| compound | space group | method | remark | formation energy per atom [eV/atom] |
|---|---|---|---|---|
| Ag2CdSiSe3Te | Cm | GGA-PBEsol | - | -0.26 |
| MgTi3N | Pm-3m | PET-OMAD-S (machine-learned potential) | - | -0.82 |
| ZnScAlSSe3 | P1 | LDA | - | -1.08 |
| NiSc2S4 | C2/m, monoclinic | rVV10 | not the ground state | -1.46 |
| L21 TiCu2Al | - | r²SCAN-L | - | -0.31 |
| YCu2Al | R-3m, rhombohedral | SCAN | - | -0.45 |
| Y3Ag4InTe8 | C2/m, monoclinic | MACE-MPA-0 (machine-learned potential) | doubtful | -0.66 |
| IrGe2 | Fm-3m, cubic | LAK | - | -0.22 |
| Sc2AgSn | Fm-3m, cubic | GGA-PBEsol | - | -0.53 |
| HfTiMo2N4 | P2/m, monoclinic | r²SCAN | - | -1.06 |
| Ti5Cr | P-1, triclinic | optB88-vdW | doubtful: it includes the strain energy of another functional's geometry | 0.05 |
| RuNiGaAl | Pmmm, orthorhombic | r²SCAN | - | -0.59 |